Simulation summary

LiCu₂F₅ (Cmcm) | r2SCAN meta-GGA | ρ 3.98 g/cm3 | energy relative to the most stable decomposition products 49 meV atom⁻¹ | cohesive energy E_c 3.84 eV per atom
chalcopyrite CuGaSe₂, (110) facet | HSE06, as a correction to r²SCAN+rVV10 | E_vac − E_VBM (HSE06) 5.62 eV | depth of the HSE06 conduction band edge below the vacuum level at the most stable surface 4.22 eV; vs experiment: CuGaSe2 (I-42d): electron affinity = 4 eV
CuPt(CN)₄ (Cmcm) | HSE06 hybrid DFT | calculated E_g 3.4 eV
BiSb₇Te₁₂ (C2/m) | r²SCAN+rVV10 | energy per unit area required to peel a layer from the bulk 19.9 meV/Å^2
BaCaTe4 (P4/nbm) | HSE06 with spin-orbit coupling where it matters, averaged at 300 K, over all directions | direction-averaged hole mass from HSE06 0.36 m_0
YCuIn₂ (Cmcm) | r²SCAN+rVV10 | V/N 21 Å3/atom
KSn₂Br₅ (I4/mcm) | HSE06 hybrid DFT | calculated E_g 3.0 eV
SrTiO₃ (R3̄), (011̄2) facet | r2SCAN meta-GGA | E_surf 0.8 J/m^2
HgCd2Se2S (P3m1) | HSE06 hybrid DFT | total magnetic moment per atom 0.0 μ_B/atom
CoTi2O5 (Cmcm) | r²SCAN+U+rVV10 | ρ 4.27 g/cm3 | energy relative to the most stable decomposition products 7 meV atom⁻¹
NiZrO₃ (R3̄) | r²SCAN+U | total magnetic moment per atom 0.0 μ_B/atom
Cu₁₆Ga₁₅RuSe₂₄S₈ (P1) | r2SCAN meta-GGA | V/N 21 Å3/atom
CaCuSi₂ (P2₁/m) | r2SCAN meta-GGA | Wulff shape elongation 1.13 | flatness of the crystal's equilibrium form 1.19 | dominant facet family's share of the equilibrium crystal shape (ECS) area 36 % | Wulff-averaged surface energy 1.01 J/m^2 | 5 nm particle formation energy -0.286 eV per atom | degree of sphericity of the equilibrium crystal habit 0.92
CaRu₆P₄ (P6̄m2) | r2SCAN meta-GGA | ρ 8.36 g/cm3 | energy relative to the most stable decomposition products 22 meV atom⁻¹ | cohesive energy E_c 5.57 eV per atom | total density of states (TDOS) at E_F 0.40 per eV per atom
ErCu4Au (F-43m) | r2SCAN meta-GGA | V/N 14 Å3/atom
TiPdCu₂ (Pmmn) | r²SCAN+rVV10 | Wulff shape elongation 1.03 | flatness of the crystal's equilibrium form 1.064 | dominant facet family's share of the equilibrium crystal shape (ECS) area 26 % | Wulff-averaged surface energy 2.15 J/m^2 | 5 nm particle formation energy -0.087 eV per atom | degree of sphericity of the equilibrium crystal habit 0.95
clinobarylite (BaBe₂Si₂O₇) | r²SCAN+rVV10 | ρ 4.07 g/cm3 | energy relative to the most stable decomposition products -45 meV atom⁻¹ | cohesive energy E_c 6.51 eV per atom; vs experiment: BaBe2Si2O7 (barylite, Pna21): density = 4.046 g/cm³
Ho2PtGa8 (P4/mmm), (113) surface | r2SCAN meta-GGA | work function Φ 4.3 eV
CaSb₄Te₇ (P3̄m1) | HSE06 hybrid DFT | calculated E_g^dir 0.48 eV | bandgap calculated with spin–orbit coupling (SOC) 0.00 eV
BaRu₃O₉ (P2₁/m), (111̄) facet | r2SCAN meta-GGA | E_surf 0.7 J/m^2
CoSn₃ (Cmce) | r²SCAN+rVV10 | total magnetic moment per atom 0.0 μ_B/atom
Sr5Bi3 (P63/mcm), (11-22) surface | r2SCAN meta-GGA | work function Φ 2.9 eV
CoNi₇ (Fm3̄m) | r2SCAN meta-GGA | largest atomic magnetic moment 1.96 Bohr magnetons | saturation magnetization 0.95 T | absolute value of the spin polarization at E_F 72 % | ferromagnetic stabilization energy relative to the lowest competing magnetic order 38 meV per magnetic atom
AgZn₃GaS₅ (P1), arsenic on the sulfur site (AsS) | r²SCAN, against HSE06's band edges | acceptor ionization energy 0.87 eV | depth of the deepest CTL from the closest band edge 0.87 eV